Simulation summary

| Formula | Space group | Functional | Formation energy [eV/atom] |
|---|---|---|---|
| Bi2ZnTiO6 | Cm | r2SCAN+D4 | -2.01 |
| MnCu3Al4 | R-3m | r2SCAN | -0.17 |
| BiMo2O7 | Pnma | r2SCAN+rVV10 | -1.98 |
| RuNb2O7 | C2221 | r2SCAN+rVV10 | -2.37 |
| ZrRuF8 | Cmmm | r2SCAN+rVV10 | -2.94 |
| NiVF4 | I4/mmm | r2SCAN+U | -2.45 |
| GaCl2F | C2/m | r2SCAN+rVV10 | -1.85 |
| Sr2VO4F | C2/m | r2SCAN | -3.28 |
| Fe2OsAl | P42/mmc | r2SCAN | -0.19 |
| La3Zr5Ta2 | P21/m | r2SCAN | 0.04 |
| Ir2WTe6 | P21/m | r2SCAN+rVV10 | -0.20 |
| Co3Tl4In3 | Im-3m | r2SCAN | 0.23 |
| InTiF4 | Cmc21 | r2SCAN+U | -3.05 |
| SnGeSiS6 | P1 | r2SCAN+rVV10 | -0.55 |
| Ti3Si | P42/n | PBEsol | -0.53 |
| HfTaMoSe6 | P3 | r2SCAN+rVV10 | -1.05 |